- Bi₄Ge₆O₁₇Se [P1, No. 1]: r²SCANh calculated smallest valence-to-conduction band separation at the same k-point 4.04 eV, calculated band gap including spin-orbit coupling 3.63 eV, density ρ 6.09 g/cm^3, energy above the convex hull of competing phases 65 meV atom⁻¹
- Ni₂FeSbO₆ [R3, No. 146]: hybrid DFT (HSE06) calculated smallest valence-to-conduction band separation at the same k-point 3.39 eV, density ρ 6.24 g/cm^3, energy above the convex hull of competing phases 22 meV atom⁻¹
- Ac₃Si₆N₁₁ [Pmmn, No. 59]: hybrid DFT (HSE06) calculated smallest valence-to-conduction band separation at the same k-point 4.36 eV, calculated band gap including spin-orbit coupling 4.06 eV
- KCu₅S₃ [Cmcm, No. 63]: hybrid DFT (HSE06) calculated smallest valence-to-conduction band separation at the same k-point 1.72 eV
- SbP₄O₁₂ [P1̄, No. 2]: hybrid DFT (HSE06) calculated smallest valence-to-conduction band separation at the same k-point 3.40 eV, calculated band gap including spin-orbit coupling 3.34 eV
- ZnBeSiO₄ [R3, No. 146]: hybrid DFT (HSE06) calculated smallest valence-to-conduction band separation at the same k-point 6.12 eV, density ρ 3.77 g/cm^3, energy above the convex hull of competing phases 5 meV atom⁻¹
- Li2H4TeO6 [C2/m]: hybrid DFT (HSE06) calculated smallest valence-to-conduction band separation at the same k-point 4.99 eV
- Y₂CdSe₄ [Cmc2₁, No. 36]: hybrid DFT (HSE06) calculated smallest valence-to-conduction band separation at the same k-point 2.31 eV, calculated band gap including spin-orbit coupling 1.80 eV
- Y₂ScIrW₂O₁₂ [P2₁, No. 4]: hybrid DFT (HSE06) calculated smallest valence-to-conduction band separation at the same k-point 2.39 eV
- Cu₃Mg₅TaN₆ [C2, No. 5]: hybrid DFT (HSE06) calculated smallest valence-to-conduction band separation at the same k-point 2.24 eV
- SnGeO₂F₄ [P1̄, No. 2]: hybrid DFT (HSE06) calculated smallest valence-to-conduction band separation at the same k-point 4.26 eV, calculated band gap including spin-orbit coupling 4.16 eV, density ρ 4.97 g/cm^3, energy above the convex hull of competing phases 70 meV atom⁻¹
- CdBeTe₂ [Pna2₁, No. 33]: hybrid DFT (HSE06) calculated smallest valence-to-conduction band separation at the same k-point 2.73 eV, calculated band gap including spin-orbit coupling 2.41 eV
- AgCu₂TaSe₄ [P4̄2m, No. 111]: hybrid DFT (HSE06) calculated smallest valence-to-conduction band separation at the same k-point 3.00 eV
- TiSi6(BH4)4F24 [R3]: hybrid DFT (HSE06) calculated smallest valence-to-conduction band separation at the same k-point 5.54 eV
- InAl₂Sb₃ [Cc, No. 9]: hybrid DFT (HSE06) calculated smallest valence-to-conduction band separation at the same k-point 1.62 eV, calculated band gap including spin-orbit coupling 1.39 eV
- ordered WTe₀.₅Se₁.₅ [P6̄m2, No. 187]: hybrid DFT (HSE06) calculated smallest valence-to-conduction band separation at the same k-point 1.18 eV